{"compound": "LaPt₂Ge₂", "space_group": "I4/mmm, #139", "system": "external pressure of 8 GPa", "method": "r²SCAN", "electronic DOS in a window of about ±0.2 eV centered on the Fermi energy [states/eV per atom]": 0.564}